First-principles data

At the DFT (PBEsol) level, tetragonal BaTiO3 (P4mm) (+3% biaxial strain in the (100) plane) shows a cell parameter along the c axis of 4.182 angstrom, a crystallographic density Dx of 5.840 g/cm^3, an average nearest-neighbour interatomic distance of 2.081 angstrom, a distance from titanium to the closest atom in its first coordination shell of 1.807 angstrom, a d_max from Ti to its first coordination shell of 2.375 angstrom and a (100) out-of-plane strain of -1.974 %. Measurements on unstrained BaTiO3 (perovskite, P4mm) find a density of 6.02 g/cm³. Measurements on unstrained BaTiO3 (tetragonal perovskite, P4mm) find a = 3.992, c = 4.036 Å (298 K).
At the DFT (PBE) level, Fe₂CaSrO₆ (P4/mmm, No. 123) (+3% biaxial strain parallel to (100)) shows a cell parameter along the c axis of 7.855 angstrom, a crystallographic density Dx of 4.830 g/cm^3, an average nearest-neighbour interatomic distance of 2.069 angstrom, a distance from calcium to the closest atom in its first coordination shell of 2.658 angstrom, a d_max from Ca to its first coordination shell of 2.752 angstrom and a (100) out-of-plane strain of -2.304 %.
According to DFT (PBEsol), Mg₂SSe (R3̄m, No. 166) (+2.4% biaxial strain parallel to (112̄0)) has a cell parameter along the c axis of 18.87 angstrom, a crystallographic density Dx of 3.407 g/cm^3, an average nearest-neighbour interatomic distance of 2.655 angstrom, a distance from magnesium to the closest atom in its first coordination shell of 2.635 angstrom, a d_max from Mg to its first coordination shell of 2.750 angstrom and a (112̄0) out-of-plane strain of -1.254 %.
At the DFT (PBEsol) level, NiPdGeSi (P4mm, No. 99) (-0.8% biaxial strain parallel to (100)) shows a cell parameter along the c axis of 4.890 angstrom, a crystallographic density Dx of 8.227 g/cm^3, an average nearest-neighbour interatomic distance of 2.356 angstrom, a distance from germanium to the closest atom in its first coordination shell of 2.353 angstrom, a d_max from Ge to its first coordination shell of 2.807 angstrom and a (100) out-of-plane strain of 1.427 %.